First-principles data

- 4H-SiC (P63mc), Zr migration by the interstitial mechanism, path: the lowest for long-range travel within one plane, charge +4: r²SCAN (remark: not checked against measurements) minimum eigenvalue of ΔP_ij = P_ij(saddle) − ⟨P_ij(ground state)⟩, averaged over orientations, P being the elastic dipole tensor (positive for expansion) -12.0 eV, middle principal value of the elastic dipole difference between the transition state and the orientational average of the ground state, positive for expansion -2.6 eV, largest principal value of the saddle-point elastic dipole tensor relative to the orientationally averaged ground-state dipole tensor (positive for lattice expansion) 11.1 eV
- a 3-atom Sb cluster on bare AlN(10-10), unreacted with the surface: r2SCAN+rVV10 (remark: this method missed its lab check) energy of the heaped or upright form less the flat-lying form 1.33 eV